First-principles data

When Ti₅Ta₅Si₆ [Amm2] is calculated with PBEsol, the mean density of states in a window of roughly ±0.4 eV centred on EF is 0.716 states/eV per atom.
We ran PBEsol on Ti_{Zr} (7-fold site) in Zr₅Ge₄ [P6₃/mcm] (1/20 substitution) and found that its mean density of states in a window of roughly ±0.4 eV centred on EF is 0.531 states/eV per atom.